When CH₃CCH₂(ads) → CH₂CCH₂(ads) + H(ads) on Al/Cu-terminated η2-CuAl(001) in the b < c < a axis setting is calculated with RPBE//rev-vdW-DF2 (remark: not checked against measurements), the reaction energy for separately adsorbed reactants and products is -0.25 eV.
When cleavage of AlBrI₂* into AlI₂* + Br* on a D0₂₃ ZrAl₃(110) slab terminated by Al is calculated with RPBE//rev-vdW-DF2 (remark: this method puts whole depositions too far uphill), the reaction energy for separately adsorbed reactants and products is -0.23 eV.
When decomposition of adsorbed (CH₃)₃CNH to adsorbed CH₃C(CH₃)NH and adsorbed CH₃ on Hf/N-terminated HfN(100) is calculated with r2SCAN+rVV10//rev-vdW-DF2 (remark: not checked against measurements), the reaction energy for separately adsorbed reactants and products is -0.26 eV.
We ran rev-vdW-DF2 on H atom transfer from adsorbed MoO(OH)Br₂ to the Si-terminated Mo₅Si₃(110) surface, leaving MoO₂Br₂* (remark: this method puts whole depositions too far uphill) and found that its reaction energy for separately adsorbed reactants and products is 0.09 eV.
When the dissociation step *CH₃OH → *CH₃ + *OH on Br/Mo(321) with 6.3 Br atoms per nm² already on the surface (1.11 nm² cell) is calculated with optB88-vdW//rev-vdW-DF2 (remark: not checked against measurements), the reaction energy for separately adsorbed reactants and products is -1.40 eV.
When decomposition of adsorbed Al(C₂H₅)Cl to adsorbed AlCl and adsorbed C₂H₅ on Al/Ru-terminated RuAl(110) is calculated with rev-vdW-DF2 (remark: this method puts whole depositions too far uphill), the reaction energy for separately adsorbed reactants and products is -0.24 eV.
We ran r2SCAN+rVV10 on the reaction O-SiH2(NHtBu)* + NH2 → O-SiH(NHtBu)* + NH3 (hydrogen abstraction by a radical; following O-H* + SiH2(NHtBu)2 → O-SiH2(NHtBu)* + tBuNH2; the grafted Si is bonded to one O of the surface) on α-cristobalite SiO₂(101) with a single-silanol surface concentration of 4.9 × 10¹⁴ cm⁻² (1.63 nm² cell) (remark: not checked against measurements) and found that its ΔE from infinitely separated reactants to infinitely separated products is -0.77 eV, its ΔE (separated reactants → adsorbed products, before desorption) is -1.43 eV and its ΔE_des (gaseous product) is 0.66 eV.
We ran r2SCAN+rVV10//rev-vdW-DF2 on cyclo[C(O)CCHCHCHCCHCH]_ad → CHCHCCHCHCHCCO_ad on the (100) surface of Rh (remark: not checked against measurements) and found that its reaction energy for separately adsorbed reactants and products is -1.22 eV.